Calculated properties

We ran vdW-DF-C09 on 1T-HfS2 (space group P-3m1) and found that its m_e* is 0.52 mₑ. We ran r²SCAN on monoclinic InYC3N6 (space group Cm, no. 8) and found that its m_e* is 1.23 mₑ. We ran LDA on orthorhombic C2H2N2Se (space group Pnma, no. 62) and found that its m_e* is 1.54 mₑ. We ran AM05 on tetragonal Ca4SbAsBr2 (space group I-4m2, no. 119) and found that its m_e* is 0.40 mₑ.